Simulation summary

MgAl$_{2}$O$_{4}$ spinel (Fd$\bar{3}$m), $\mathrm{B_{O}}$ by r2SCAN (remark: this charge state isn't settled) => nearest-neighbour B–Al distance, charge state -2 1.99 Å, B displacement from the ideal lattice site, charge state -2 0.16 Å, nearest-neighbour B–Al distance, charge state -3 1.97 Å, B displacement from the ideal lattice site, charge state -3 0.24 Å